First-principles data

With PBEsol, we obtain for In2Al2PBi3 in Pmm2 a lowest optical-branch frequency at the BZ center (negative for an imaginary mode) of 24.86 cm^-1.